Computed values

rVV10 gives BeHF (I212121) (-1% biaxial strain in the (100) plane) a strain energy per atom of 0.758 meV atom⁻¹ and an average in-plane stress (σxx + σyy)/2 (tensile > 0) of -0.721 GPa.